First-principles data

C10H14CoN8O2 [C2/m] by HSE06 => calculated direct gap Eg^dir 4.31 eV
Nb2NdCs3O8 [P-3m1] by HSE06 (remark: 4f levels left out) => calculated direct gap Eg^dir 5.92 eV
Pt14MnMo [P4/mmm] by r²SCAN => formation enthalpy -0.23 eV/atom
Ga3Ni2Ca4 [C2/m] by r²SCAN => Ca 3d partial density of states at the Fermi level per eV per Ca atom 0.34, Ni 3d partial density of states at the Fermi level per eV per Ni atom 0.41, Ga 4s partial density of states at the Fermi level per eV per Ga atom 0.033, Ga 4p partial density of states at the Fermi level per eV per Ga atom 0.45